Relaxed structures from a DFT study of these cases:
- a 2-atom Mn cluster on a free monolayer of MoS2, with one top S in 16 missing
- a single Mn adatom on a free monolayer of MoS2, with one top S in 16 missing
- a 3-atom Mn cluster on a free monolayer of MoS2, with one top S in 16 missing
- a 4-atom Mn cluster on a free monolayer of MoS2, with one top S in 16 missing
- a 5-atom Mn cluster on a free monolayer of MoS2, with one top S in 16 missing
- a 6-atom Mn cluster on a free monolayer of MoS2, with one top S in 16 missing

They can include metastable forms and reference structures, such as a clean host or a free molecule. Learned potentials proposed many of the starting structures, and made any amorphous part.

A slab (Mn3Mo16S31, net moment 3 μB), relaxed in r2SCAN+rVV10 with the first atom held:
50
Lattice="12.6927 0 0 -6.3464 10.9922 0 0 0 21.7" pbc="T T F"
S 1.587 0.916 2.052
S -3.071 9.001 2.039
S 4.788 0.828 2.139
S 3.209 3.591 2.146
S -1.546 6.3 2.149
S 0.044 9.066 2.143
S 6.348 9.065 2.115
S 7.957 0.833 2.167
S 11.11 0.836 2.166
S 0.015 3.587 2.154
S 6.376 3.576 2.171
S 9.532 3.569 2.181
S 1.629 6.325 2.156
S 4.799 6.34 2.185
S 7.954 6.304 2.164
S 3.205 9.064 2.178
Mo -4.661 10.003 3.48
Mo 0.007 1.744 3.693
Mo 3.185 1.742 3.678
Mo 6.362 1.738 3.718
Mo 9.53 1.741 3.736
Mo -1.563 4.487 3.721
Mo 1.614 4.491 3.708
Mo 4.79 4.478 3.719
Mo 7.951 4.483 3.74
Mo -3.14 7.22 3.689
Mo 0.032 7.234 3.706
Mo 3.197 7.237 3.728
Mo 6.43 7.279 3.706
Mo -1.568 9.967 3.675
Mo 1.598 9.999 3.713
Mo 4.811 10.011 3.7
S 1.575 0.74 5.185
S 4.756 0.805 5.236
S -3.234 9.063 5.203
S 7.937 0.824 5.282
S 11.148 0.798 5.307
S 0.032 3.568 5.259
S 3.188 3.551 5.259
S 6.359 3.561 5.284
S 9.546 3.575 5.291
S -1.555 6.327 5.259
S 1.603 6.313 5.269
S 4.803 6.329 5.262
S 7.965 6.357 5.308
S 0 9.07 5.255
S 3.192 9.076 5.262
Mn 6.972 9.437 5.651
Mn 6.273 7.377 6.826
Mn 4.849 9.775 6.852

A slab (Mn3Mo16S31, net moment 5 μB), relaxed in r2SCAN+rVV10 with the first atom held:
50
Lattice="12.6927 0 0 -6.3464 10.9922 0 0 0 21.7" pbc="T T F"
S 1.587 0.916 2.052
S 4.655 6.387 1.905
S 8.053 6.386 1.906
S 0.007 3.663 2.028
S 3.168 3.652 2.018
S 6.356 3.658 2.013
S 9.54 3.651 2.02
S -1.552 6.424 2.033
S 1.568 6.425 2.032
S -3.139 9.183 2.046
S 3.157 9.183 2.048
S 6.355 9.195 1.971
S 4.775 0.911 2.056
S 7.937 0.911 2.058
S 11.122 0.913 2.054
S 0.009 9.187 2.08
Mo 6.353 7.247 3.311
Mo 4.757 4.601 3.544
Mo 7.95 4.601 3.546
Mo 0.009 1.848 3.595
Mo 3.197 1.841 3.591
Mo 6.355 1.847 3.603
Mo 9.513 1.841 3.595
Mo -1.576 4.586 3.584
Mo 1.592 4.586 3.582
Mo -3.151 7.348 3.564
Mo 0.008 7.341 3.61
Mo 3.166 7.347 3.564
Mo -4.749 10.03 3.571
Mo 4.767 10.024 3.574
Mo -1.58 10.093 3.635
Mo 1.597 10.092 3.637
S 1.591 0.924 5.131
S 11.12 0.923 5.132
S 0.009 3.684 5.142
S 3.198 3.694 5.128
S 6.353 3.713 5.108
S 9.511 3.695 5.131
S -1.59 6.415 5.139
S 1.606 6.413 5.138
S 4.826 6.501 5.054
S 7.882 6.504 5.054
S 4.771 0.946 5.169
S 7.937 0.946 5.171
S -3.218 9.155 5.211
S 0.007 9.164 5.186
S 3.233 9.152 5.214
Mn 6.356 8.529 5.418
Mn -5.005 10.157 6.708
Mn 5.019 10.156 6.707

A slab (Mn3Mo16S31, net moment 3 μB), relaxed in r2SCAN+rVV10 with the first atom held:
50
Lattice="12.6927 0 0 -6.3464 10.9922 0 0 0 21.7" pbc="T T F"
S 1.587 0.916 2.052
S 4.753 0.881 2.093
S 7.931 0.881 2.092
S 11.097 0.915 2.051
S -0.004 3.645 2.083
S 3.175 3.63 2.088
S 6.342 3.625 2.087
S 9.509 3.63 2.088
S -1.592 6.386 2.088
S 1.584 6.386 2.088
S 4.738 6.371 2.08
S 7.947 6.371 2.08
S -3.166 9.113 2.063
S -0.004 9.131 2.091
S 3.157 9.113 2.063
S 6.342 9.117 2.097
Mo -0.004 1.808 3.623
Mo 3.167 1.802 3.643
Mo 6.342 1.795 3.649
Mo 9.517 1.802 3.642
Mo 4.762 4.536 3.645
Mo 7.922 4.536 3.644
Mo -1.594 4.552 3.641
Mo 1.585 4.552 3.642
Mo -3.18 7.305 3.64
Mo -0.004 7.297 3.643
Mo 3.172 7.304 3.64
Mo 6.342 7.266 3.604
Mo -1.599 10.04 3.643
Mo 1.591 10.04 3.643
Mo -4.765 10.09 3.583
Mo 4.757 10.09 3.582
S 1.564 0.882 5.216
S 4.754 0.877 5.197
S 7.931 0.877 5.197
S 11.12 0.882 5.215
S -0.004 3.635 5.189
S 3.168 3.63 5.197
S 6.342 3.621 5.204
S 9.517 3.63 5.196
S -1.59 6.386 5.193
S 1.582 6.386 5.193
S 4.749 6.386 5.199
S 7.936 6.386 5.199
S -3.236 9.141 5.182
S -0.004 9.128 5.2
S 3.229 9.141 5.182
Mn 6.34 10.1 5.765
Mn 6.344 7.731 6.336
Mn 6.333 9.474 8.293

A slab (Mn3Mo16S31, net moment 3 μB), relaxed in r2SCAN+rVV10 with the first atom held:
50
Lattice="12.6927 0 0 -6.3464 10.9922 0 0 0 21.7" pbc="T T F"
S 1.587 0.916 2.052
S 7.926 0.926 2.048
S 11.11 0.952 2.004
S 4.749 6.361 2.013
S 7.943 6.405 2.032
S -0.028 9.143 2.05
S 3.168 9.134 2.036
S -3.17 9.152 2.044
S 6.339 9.153 1.992
S 4.75 0.908 2.088
S 3.161 3.639 2.081
S 6.352 3.638 2.07
S 0.021 3.673 2.079
S 9.521 3.67 2.07
S -1.572 6.416 2.074
S 1.599 6.422 2.092
Mo 6.312 7.34 3.526
Mo 4.764 10.086 3.512
Mo 0.005 1.821 3.608
Mo 3.159 1.81 3.643
Mo 6.347 1.817 3.634
Mo 9.525 1.825 3.601
Mo 4.761 4.546 3.614
Mo -1.58 4.582 3.627
Mo 1.605 4.576 3.646
Mo 7.927 4.586 3.618
Mo -3.18 7.336 3.606
Mo 3.25 7.334 3.58
Mo -0.002 7.356 3.634
Mo -4.786 10.05 3.567
Mo -1.6 10.067 3.628
Mo 1.577 10.08 3.559
S 7.889 6.483 5.137
S 1.537 0.837 5.173
S 4.752 0.898 5.188
S 7.968 0.874 5.195
S 11.126 0.873 5.162
S 3.179 3.645 5.196
S 0.002 3.652 5.176
S 6.358 3.652 5.178
S 9.519 3.661 5.168
S -1.6 6.42 5.171
S 4.84 6.404 5.15
S 1.615 6.46 5.186
S -3.245 9.146 5.172
S 0.036 9.176 5.177
Mn 6.126 9.147 5.631
Mn 3.235 10.086 5.771
Mn 3.284 7.579 6.435
S 4.549 9.15 7.466

A slab (Mn3Mo16S31, net moment 3 μB), relaxed in PBEsol with the first atom held:
50
Lattice="12.6927 0 0 -6.3464 10.9922 0 0 0 21.7" pbc="T T F"
S 1.587 0.916 2.052
S -3.063 8.949 2.048
S 6.344 9.019 2.117
S 4.787 0.794 2.165
S 7.956 0.799 2.198
S 11.104 0.792 2.191
S 6.374 3.541 2.204
S 9.53 3.527 2.216
S 0.014 3.561 2.179
S 3.211 3.569 2.175
S -1.544 6.259 2.173
S 1.629 6.295 2.183
S 4.802 6.306 2.216
S 7.945 6.259 2.191
S 0.04 9.031 2.166
S 3.207 9.034 2.207
Mo -4.662 9.995 3.445
Mo 0.007 1.708 3.702
Mo 3.177 1.715 3.691
Mo 6.359 1.701 3.74
Mo 4.791 4.448 3.748
Mo -1.565 4.45 3.741
Mo 1.614 4.46 3.728
Mo -3.146 7.176 3.696
Mo 0.029 7.202 3.722
Mo 3.202 7.208 3.746
Mo 6.421 7.245 3.726
Mo -1.579 9.929 3.687
Mo 1.594 9.964 3.732
Mo 4.833 9.965 3.714
Mo 9.532 1.696 3.764
Mo 7.948 4.443 3.767
S 1.561 0.686 5.178
S 4.744 0.767 5.241
S -3.268 9.025 5.189
S 11.167 0.745 5.322
S 7.935 0.785 5.298
S 0.032 3.529 5.266
S 3.185 3.515 5.27
S 6.358 3.521 5.302
S 9.548 3.533 5.305
S -1.559 6.293 5.266
S 1.604 6.285 5.278
S 4.796 6.303 5.287
S 7.963 6.327 5.309
S -0.011 9.038 5.261
S 3.185 9.047 5.289
Mn 7.026 9.434 5.568
Mn 5.033 9.589 6.544
Mn 6.274 7.425 6.655

A slab (Mn3Mo16S31, net moment 3 μB), relaxed in rev-vdW-DF2 with the first atom held:
50
Lattice="12.6927 0 0 -6.3464 10.9922 0 0 0 21.7" pbc="T T F"
S 1.587 0.916 2.052
S -3.075 8.974 2.054
S 6.35 9.032 2.11
S 4.786 0.804 2.161
S 7.958 0.806 2.192
S 11.11 0.806 2.186
S 6.374 3.547 2.191
S 9.533 3.542 2.205
S 0.013 3.578 2.173
S 3.207 3.576 2.165
S -1.549 6.28 2.173
S 1.628 6.313 2.18
S 4.794 6.313 2.202
S 7.947 6.275 2.183
S 0.042 9.048 2.169
S 3.22 9.049 2.21
Mo -4.676 10.007 3.483
Mo 0.008 1.728 3.718
Mo 3.177 1.726 3.704
Mo 1.614 4.475 3.741
Mo -3.153 7.196 3.716
Mo 0.029 7.218 3.741
Mo 6.412 7.252 3.732
Mo -1.581 9.945 3.708
Mo 4.856 9.985 3.738
Mo 6.361 1.711 3.753
Mo 9.534 1.711 3.772
Mo -1.566 4.467 3.756
Mo 4.79 4.455 3.751
Mo 7.947 4.455 3.771
Mo 3.204 7.216 3.762
Mo 1.602 9.977 3.75
S 1.561 0.715 5.223
S -3.269 9.042 5.234
S 4.744 0.783 5.278
S 7.94 0.799 5.332
S 0.032 3.548 5.301
S 3.186 3.529 5.301
S 6.358 3.534 5.329
S 9.545 3.549 5.336
S -1.563 6.309 5.302
S 1.604 6.298 5.315
S 4.797 6.303 5.313
S 7.95 6.334 5.34
S -0.007 9.053 5.301
S 3.206 9.059 5.321
S 11.166 0.775 5.356
Mn 6.962 9.416 5.596
Mn 5.005 9.647 6.727
Mn 6.251 7.419 6.781

A slab (Mn3Mo16S31, net moment 3 μB), relaxed in PBEsol with the first atom held:
50
Lattice="12.6927 0 0 -6.3464 10.9922 0 0 0 21.7" pbc="T T F"
S 1.587 0.916 2.052
S 4.746 0.883 2.108
S 7.924 0.883 2.108
S 11.083 0.918 2.051
S -0.011 3.627 2.107
S 3.174 3.619 2.117
S 6.335 3.624 2.114
S 9.496 3.62 2.117
S -1.596 6.362 2.1
S 1.574 6.362 2.1
S 4.728 6.355 2.086
S 7.943 6.356 2.086
S -3.154 9.092 2.051
S -0.011 9.113 2.091
S 3.131 9.092 2.051
S 6.335 9.113 2.068
Mo -4.761 10.08 3.549
Mo 4.739 10.081 3.548
Mo -0.011 1.778 3.629
Mo -3.184 7.294 3.636
Mo -0.011 7.283 3.643
Mo 3.162 7.294 3.636
Mo 6.335 7.276 3.581
Mo -1.6 10.029 3.634
Mo 1.578 10.029 3.634
Mo 3.155 1.785 3.658
Mo 6.335 1.791 3.66
Mo 9.516 1.786 3.658
Mo -1.601 4.536 3.655
Mo 1.579 4.536 3.655
Mo 4.759 4.537 3.665
Mo 7.912 4.537 3.665
S 1.538 0.826 5.216
S 11.132 0.826 5.216
S 4.747 0.859 5.194
S 7.923 0.859 5.194
S -0.011 3.607 5.19
S 3.162 3.618 5.203
S 6.335 3.616 5.214
S 9.508 3.618 5.203
S -1.598 6.377 5.188
S 1.576 6.377 5.188
S 4.757 6.417 5.195
S 7.913 6.417 5.195
S -3.24 9.137 5.151
S -0.011 9.118 5.186
S 3.218 9.137 5.15
Mn 6.335 10.021 5.582
Mn 6.336 7.868 6.187
Mn 6.343 9.488 8.025

A slab (Mn3Mo16S31, net moment 3 μB), relaxed in rev-vdW-DF2 with the first atom held:
50
Lattice="12.6927 0 0 -6.3464 10.9922 0 0 0 21.7" pbc="T T F"
S 1.587 0.916 2.052
S 4.75 0.885 2.104
S 7.928 0.885 2.104
S 11.091 0.916 2.053
S -0.007 3.636 2.102
S 3.177 3.626 2.111
S 6.339 3.627 2.109
S 9.501 3.626 2.111
S -1.594 6.372 2.098
S 1.58 6.372 2.098
S 4.74 6.366 2.09
S 7.939 6.365 2.09
S -3.16 9.104 2.057
S -0.007 9.122 2.092
S 3.146 9.104 2.057
S 6.339 9.115 2.078
Mo -0.007 1.789 3.645
Mo 6.339 7.284 3.619
Mo -4.768 10.086 3.581
Mo 4.753 10.086 3.581
Mo 3.159 1.791 3.671
Mo 6.339 1.794 3.677
Mo 9.519 1.792 3.672
Mo -1.597 4.544 3.67
Mo 1.583 4.544 3.671
Mo 4.763 4.539 3.679
Mo 7.916 4.539 3.679
Mo -3.183 7.3 3.655
Mo -0.007 7.291 3.661
Mo 3.169 7.3 3.655
Mo -1.599 10.036 3.654
Mo 1.584 10.036 3.654
S 4.75 0.866 5.231
S 7.928 0.866 5.231
S -0.007 3.618 5.226
S 3.166 3.624 5.238
S 6.339 3.62 5.25
S 9.513 3.624 5.238
S -1.594 6.384 5.226
S 1.58 6.384 5.226
S 4.752 6.408 5.238
S 7.927 6.409 5.238
S -3.238 9.141 5.194
S -0.007 9.124 5.225
S 3.224 9.141 5.194
S 1.547 0.848 5.254
S 11.132 0.848 5.255
Mn 6.339 10.016 5.67
Mn 6.34 7.838 6.279
Mn 6.345 9.484 8.159

A slab (Mn4Mo16S31), relaxed in r2SCAN+rVV10 with the first atom held:
51
Lattice="12.6927 0 0 -6.3464 10.9922 0 0 0 21.7" pbc="T T F"
S 1.587 0.916 2.052
S 4.754 0.915 2.034
S 7.933 0.895 2.013
S 11.134 0.98 1.951
S 6.327 3.639 2.033
S 9.532 3.651 2.017
S -1.581 6.389 2.043
S 7.939 6.39 2.03
S -3.169 9.135 2.03
S -0.001 9.125 2.018
S 3.113 9.073 1.952
S 6.362 9.13 2.001
S 3.168 3.646 2.075
S 0.005 3.663 2.053
S 1.572 6.378 2.054
S 4.739 6.382 2.052
Mo 4.7 10.09 3.398
Mo -0.001 1.823 3.595
Mo 3.179 1.81 3.622
Mo 6.355 1.807 3.585
Mo 9.537 1.81 3.555
Mo 7.933 4.524 3.569
Mo -1.594 4.561 3.607
Mo 1.582 4.562 3.626
Mo 4.764 4.556 3.62
Mo -3.164 7.302 3.567
Mo -0.005 7.314 3.608
Mo 3.162 7.303 3.597
Mo 6.323 7.319 3.568
Mo 1.596 10.041 3.555
Mo -4.781 10.069 3.568
Mo -1.556 10.073 3.569
S 11.132 0.811 5.095
S 4.785 0.892 5.148
S 7.961 0.879 5.112
S 6.361 3.624 5.148
S 9.519 3.61 5.139
S 7.903 6.347 5.107
S -3.149 9.188 5.107
S 0.028 9.157 5.139
S 3.26 9.161 5.096
S 1.556 0.86 5.196
S -0.015 3.64 5.165
S 3.174 3.644 5.181
S -1.603 6.401 5.183
S 1.581 6.405 5.166
S 4.775 6.435 5.197
Mn 5.963 9.36 5.478
Mn 6.51 7.293 6.813
Mn -3.506 7.5 6.753
Mn -4.666 9.921 6.813

A slab (Mn4Mo16S31, net moment 2 μB), relaxed in r2SCAN+rVV10 with the first atom held:
51
Lattice="12.6927 0 0 -6.3464 10.9922 0 0 0 21.7" pbc="T T F"
S 1.587 0.916 2.052
S 4.77 0.917 1.994
S 7.961 0.919 1.994
S 0.016 3.651 2.027
S 3.188 3.669 2.005
S 6.367 3.679 1.997
S 9.536 3.668 2.01
S -1.584 6.42 2.026
S 1.614 6.42 2.022
S 4.768 6.429 2.043
S 7.958 6.432 2.05
S 3.198 9.148 2.042
S -3.17 9.151 2.05
S 0.016 9.161 2
S 11.143 0.919 2.052
S 6.364 9.167 2.187
Mo 6.365 1.836 3.543
Mo 0.021 1.849 3.608
Mo 3.204 1.849 3.564
Mo 9.528 1.844 3.568
Mo -1.567 4.583 3.576
Mo 1.602 4.582 3.573
Mo 4.77 4.568 3.564
Mo 7.954 4.572 3.568
Mo -3.143 7.326 3.604
Mo 0.017 7.329 3.571
Mo 3.176 7.322 3.601
Mo 6.364 7.274 3.629
Mo -4.692 10.108 3.646
Mo -1.552 10.086 3.56
Mo 1.587 10.083 3.559
Mo 4.725 10.109 3.63
S 4.801 0.932 5.106
S 7.928 0.929 5.105
S 6.362 3.644 5.107
S 0.017 3.686 5.144
S 3.192 3.668 5.121
S 9.536 3.667 5.124
S -1.554 6.407 5.139
S 1.585 6.405 5.138
S 0.017 9.166 5.117
S 1.661 0.979 5.197
S 11.081 0.967 5.2
S 4.751 6.347 5.186
S 7.972 6.358 5.198
S -3.072 9.182 5.192
S 3.109 9.176 5.182
Mn 5.182 8.489 5.983
Mn 7.585 8.47 5.978
Mn 6.374 10.578 5.99
Mn 6.879 9.45 8.184

A slab (Mn4Mo16S31, net moment 2 μB), relaxed in r2SCAN+rVV10 with the first atom held:
51
Lattice="12.6927 0 0 -6.3464 10.9922 0 0 0 21.7" pbc="T T F"
S 1.587 0.916 2.052
S 4.766 0.893 2.075
S 7.93 0.887 2.084
S 11.104 0.871 2.08
S -0.012 3.627 2.061
S 3.174 3.632 2.073
S 6.343 3.633 2.086
S 9.498 3.625 2.077
S -1.603 6.378 2.059
S 1.572 6.374 2.06
S 4.738 6.375 2.074
S 7.915 6.392 2.08
S -3.15 9.117 2.05
S -0.003 9.136 2.07
S 3.155 9.117 2.073
S 6.341 9.13 2.119
Mo 0.002 1.797 3.616
Mo 3.18 1.804 3.632
Mo 6.345 1.802 3.644
Mo 9.514 1.794 3.64
Mo -1.597 4.546 3.62
Mo 1.574 4.544 3.619
Mo 4.752 4.541 3.639
Mo 7.921 4.552 3.64
Mo -3.178 7.303 3.615
Mo -0.013 7.293 3.617
Mo 3.15 7.285 3.627
Mo 6.305 7.291 3.625
Mo 1.575 10.047 3.636
Mo 4.732 10.018 3.624
Mo -4.717 10.073 3.568
Mo -1.583 10.054 3.627
S 1.573 0.881 5.189
S 4.759 0.885 5.192
S 7.93 0.882 5.196
S 11.126 0.872 5.196
S -0.013 3.634 5.168
S 3.158 3.632 5.184
S 6.341 3.635 5.197
S 9.518 3.636 5.187
S -1.594 6.375 5.167
S 1.556 6.368 5.173
S 4.715 6.383 5.206
S 7.927 6.411 5.194
S -3.181 9.123 5.185
S -0.011 9.121 5.18
S 3.149 9.093 5.205
Mn -5.22 9.777 6.252
Mn 6.287 7.575 6.48
Mn 4.975 9.855 6.468
Mn 5.997 8.935 8.621

A slab (Mn4Mo16S31), relaxed in r2SCAN+rVV10 with the first atom held:
51
Lattice="12.6927 0 0 -6.3464 10.9922 0 0 0 21.7" pbc="T T F"
S 1.587 0.916 2.052
S 3.162 3.666 2.039
S 6.348 3.659 2.034
S 9.535 3.666 2.039
S 4.681 6.386 1.975
S 8.015 6.386 1.975
S 6.348 9.17 2.022
S 4.771 0.896 2.05
S 7.925 0.895 2.05
S 11.11 0.916 2.052
S 0.002 3.663 2.065
S -1.567 6.399 2.072
S 1.571 6.398 2.072
S -3.155 9.144 2.068
S 3.16 9.143 2.068
S 0.002 9.153 2.09
Mo 6.348 7.261 3.428
Mo 0.002 1.835 3.591
Mo 3.206 1.844 3.589
Mo 6.348 1.832 3.601
Mo 9.491 1.844 3.589
Mo -1.588 4.566 3.629
Mo 1.592 4.567 3.63
Mo 4.755 4.587 3.578
Mo 7.941 4.587 3.578
Mo -3.164 7.314 3.611
Mo 0.002 7.317 3.64
Mo 3.167 7.314 3.611
Mo -4.758 10.042 3.587
Mo 4.761 10.041 3.587
Mo -1.585 10.077 3.636
Mo 1.589 10.077 3.636
S 1.641 0.901 5.126
S 11.056 0.901 5.126
S 6.348 3.684 5.133
S 4.821 6.472 5.117
S 7.876 6.472 5.118
S 4.772 0.931 5.167
S 7.925 0.931 5.167
S 0.001 3.641 5.203
S 3.203 3.673 5.161
S 9.493 3.673 5.161
S -1.594 6.399 5.181
S 1.597 6.399 5.181
S -3.215 9.144 5.211
S 3.219 9.144 5.211
S 0.002 9.156 5.193
Mn 6.35 8.74 5.501
Mn 0.002 1.414 6.796
Mn -4.808 10.21 6.846
Mn 4.812 10.209 6.843

A slab (Mn4Mo16S31, net moment 2 μB), relaxed in r2SCAN+rVV10 with the first atom held:
51
Lattice="12.6927 0 0 -6.3464 10.9922 0 0 0 21.7" pbc="T T F"
S 1.587 0.916 2.052
S 4.774 0.918 1.994
S 7.963 0.918 1.998
S 0.014 3.651 2.032
S 3.188 3.667 2.003
S 6.369 3.678 1.997
S 9.537 3.667 2.013
S -1.584 6.421 2.03
S 1.612 6.422 2.025
S 4.769 6.43 2.045
S 0.015 9.162 2.002
S 3.196 9.151 2.042
S 11.141 0.919 2.052
S 7.959 6.433 2.052
S -3.168 9.152 2.051
S 6.365 9.164 2.186
Mo 6.367 1.837 3.546
Mo 0.02 1.847 3.608
Mo 3.205 1.847 3.562
Mo 9.529 1.844 3.571
Mo -1.569 4.585 3.579
Mo 1.602 4.583 3.572
Mo 4.771 4.569 3.561
Mo 7.953 4.573 3.57
Mo -3.144 7.328 3.607
Mo 0.015 7.33 3.573
Mo 3.175 7.325 3.6
Mo 6.363 7.276 3.631
Mo -4.695 10.11 3.644
Mo -1.553 10.088 3.562
Mo 1.587 10.082 3.562
Mo 4.726 10.107 3.629
S 4.8 0.934 5.106
S 7.929 0.929 5.107
S 6.36 3.645 5.107
S 0.02 3.685 5.141
S 3.192 3.667 5.119
S 9.534 3.667 5.126
S -1.554 6.409 5.142
S 1.587 6.406 5.135
S 0.017 9.167 5.119
S 1.665 0.979 5.196
S 11.082 0.963 5.204
S 4.75 6.343 5.184
S 7.969 6.359 5.202
S -3.074 9.187 5.192
S 3.112 9.178 5.184
Mn 5.192 8.489 5.966
Mn 7.592 8.473 5.984
Mn 6.373 10.568 5.958
Mn 6.856 9.5 8.155

A slab (Mn4Mo16S31, net moment 2 μB), relaxed in r2SCAN+rVV10 with the first atom held:
51
Lattice="12.6927 0 0 -6.3464 10.9922 0 0 0 21.7" pbc="T T F"
S 1.587 0.916 2.052
S 4.769 0.895 2.074
S 7.933 0.888 2.087
S 11.105 0.87 2.081
S -0.012 3.627 2.061
S 3.178 3.635 2.071
S 6.345 3.639 2.086
S 9.499 3.626 2.08
S -1.601 6.381 2.061
S 1.572 6.377 2.058
S 4.742 6.38 2.077
S 7.915 6.396 2.083
S -3.149 9.122 2.051
S 0 9.139 2.071
S 3.158 9.121 2.076
S 6.343 9.132 2.122
Mo 0.002 1.799 3.615
Mo 3.182 1.806 3.627
Mo 6.345 1.806 3.644
Mo 9.514 1.796 3.642
Mo -1.597 4.548 3.62
Mo 1.576 4.546 3.616
Mo 4.755 4.544 3.638
Mo 7.921 4.554 3.642
Mo -3.177 7.308 3.616
Mo -0.012 7.296 3.617
Mo 3.148 7.288 3.626
Mo 6.306 7.298 3.629
Mo 4.734 10.018 3.627
Mo -4.715 10.075 3.57
Mo -1.581 10.057 3.627
Mo 1.575 10.051 3.639
S 1.576 0.888 5.186
S 4.759 0.89 5.189
S 7.93 0.886 5.197
S 11.13 0.872 5.198
S -0.01 3.636 5.167
S 3.159 3.634 5.18
S 6.342 3.638 5.198
S 9.52 3.638 5.188
S -1.592 6.378 5.167
S 1.555 6.367 5.171
S 4.713 6.386 5.203
S 7.93 6.415 5.198
S -3.178 9.126 5.187
S -0.01 9.123 5.181
S 3.15 9.093 5.203
Mn -5.231 9.775 6.251
Mn 6.282 7.574 6.48
Mn 4.97 9.854 6.471
Mn 5.929 8.896 8.623

A slab (Mn4Mo16S31, net moment 8 μB), relaxed in PBEsol with the first atom held:
51
Lattice="12.6927 0 0 -6.3464 10.9922 0 0 0 21.7" pbc="T T F"
S 1.587 0.916 2.052
S 4.646 6.399 1.944
S 8.037 6.399 1.944
S 4.772 0.916 2.041
S 7.911 0.916 2.042
S 3.153 3.693 2.042
S 6.342 3.688 2.034
S 9.529 3.693 2.042
S 6.341 9.204 1.976
S 11.095 0.917 2.053
S -0.004 3.662 2.082
S -1.563 6.409 2.075
S 1.553 6.408 2.076
S -3.161 9.175 2.06
S -0.005 9.169 2.087
S 3.151 9.176 2.06
Mo 6.341 7.278 3.345
Mo -0.005 1.813 3.58
Mo 3.205 1.859 3.573
Mo 6.341 1.856 3.591
Mo 9.477 1.86 3.574
Mo -1.593 4.577 3.629
Mo 1.583 4.577 3.631
Mo 4.753 4.622 3.569
Mo 7.93 4.622 3.57
Mo -3.163 7.346 3.592
Mo -0.005 7.337 3.636
Mo 3.153 7.347 3.591
Mo -4.777 10.044 3.569
Mo 4.767 10.045 3.568
Mo -1.593 10.101 3.621
Mo 1.583 10.101 3.621
S 1.669 0.923 5.149
S 4.767 0.949 5.15
S 7.915 0.949 5.15
S 11.014 0.923 5.15
S 3.205 3.687 5.14
S 6.341 3.709 5.114
S 9.479 3.687 5.141
S 4.824 6.536 5.076
S 7.859 6.536 5.076
S -0.006 3.61 5.201
S -1.601 6.417 5.165
S 1.591 6.418 5.165
S -3.222 9.159 5.194
S -0.005 9.184 5.172
S 3.212 9.159 5.194
Mn 6.342 8.583 5.419
Mn -5.023 10.107 6.412
Mn 5.014 10.107 6.411
Mn -0.005 1.381 6.488

A slab (Mn4Mo16S31), relaxed in rev-vdW-DF2 with the first atom held:
51
Lattice="12.6927 0 0 -6.3464 10.9922 0 0 0 21.7" pbc="T T F"
S 1.587 0.916 2.052
S 4.677 6.383 1.938
S 8.023 6.383 1.938
S 4.773 0.904 2.037
S 7.927 0.904 2.036
S 0.003 3.658 2.047
S 3.165 3.662 2.027
S 6.35 3.663 2.021
S 9.534 3.662 2.027
S -1.56 6.4 2.044
S 1.567 6.4 2.044
S -3.155 9.158 2.04
S 3.161 9.158 2.04
S 6.35 9.18 1.967
S 11.113 0.915 2.051
S 0.003 9.162 2.068
Mo 6.35 7.272 3.386
Mo 0.003 1.839 3.603
Mo 3.208 1.839 3.595
Mo 6.35 1.836 3.602
Mo 9.492 1.838 3.595
Mo -1.583 4.571 3.618
Mo 1.589 4.571 3.618
Mo 4.757 4.597 3.572
Mo 7.942 4.597 3.572
Mo -3.16 7.323 3.588
Mo 0.003 7.325 3.626
Mo 3.166 7.323 3.589
Mo -4.768 10.029 3.576
Mo 4.775 10.028 3.576
Mo -1.584 10.084 3.628
Mo 1.59 10.084 3.628
S 6.35 3.695 5.141
S 4.827 6.503 5.106
S 7.872 6.504 5.107
S 1.647 0.891 5.162
S 4.776 0.93 5.182
S 7.924 0.93 5.182
S 11.053 0.891 5.162
S 0.003 3.654 5.2
S 3.203 3.68 5.166
S 9.497 3.679 5.166
S -1.593 6.406 5.177
S 1.6 6.405 5.177
S -3.209 9.138 5.207
S 3.215 9.138 5.206
S 0.003 9.16 5.195
Mn 6.351 8.74 5.423
Mn -4.884 10.098 6.667
Mn 4.89 10.098 6.663
Mn 0.004 1.142 6.796

A slab (Mn4Mo16S31, net moment 2 μB), relaxed in PBEsol with the first atom held:
51
Lattice="12.6927 0 0 -6.3464 10.9922 0 0 0 21.7" pbc="T T F"
S 1.587 0.916 2.052
S 4.767 0.908 2.011
S 7.959 0.908 2.011
S 11.143 0.925 2.045
S 0.013 3.645 2.047
S 3.184 3.659 2.022
S 6.363 3.672 2.011
S 9.539 3.663 2.023
S -1.586 6.414 2.047
S 1.609 6.412 2.041
S 4.755 6.412 2.034
S 7.969 6.421 2.045
S 3.181 9.137 2.034
S 0.011 9.154 2.022
S -3.163 9.142 2.053
S 6.362 9.157 2.169
Mo 6.363 1.829 3.55
Mo 0.02 1.838 3.614
Mo 3.199 1.835 3.571
Mo 9.532 1.837 3.568
Mo -1.571 4.576 3.586
Mo 1.599 4.576 3.583
Mo 4.768 4.567 3.568
Mo 7.954 4.57 3.568
Mo -3.147 7.323 3.614
Mo 0.013 7.323 3.582
Mo 3.178 7.319 3.601
Mo 6.354 7.256 3.599
Mo -4.691 10.105 3.625
Mo -1.561 10.078 3.571
Mo 1.59 10.071 3.568
Mo 4.711 10.101 3.599
S 4.799 0.926 5.107
S 7.931 0.922 5.1
S 6.362 3.641 5.1
S 0.016 3.673 5.144
S 3.192 3.66 5.119
S 9.53 3.658 5.12
S -1.559 6.403 5.144
S 1.591 6.403 5.136
S 0.016 9.16 5.119
S 11.079 0.942 5.188
S 1.654 0.959 5.194
S 4.761 6.354 5.175
S 7.953 6.357 5.187
S -3.092 9.179 5.193
S 3.134 9.171 5.175
Mn 5.251 8.515 5.781
Mn 7.554 8.478 5.843
Mn 6.369 10.525 5.835
Mn 6.836 9.441 7.844
